Q: What does r²SCAN+U give for the (010) surface of MoO(PO4) [Cc] (ending in 2 O (out of MoO2) over Mo (out of MoO2) and O)?
A: The on-site magnetic moment μ of the outermost Mo atoms is 0.40 μB.

Q: What does r²SCAN+U give for the SrAg2MnV2O8 (0 0 1) surface [C2/c] (terminated by half a layer of SrO2, with V, O, AgO, O, Mn, O, AgO, O, V, SrO2 and V beneath)?
A: The on-site magnetic moment μ of the outermost Mn atoms is 4.17 μB.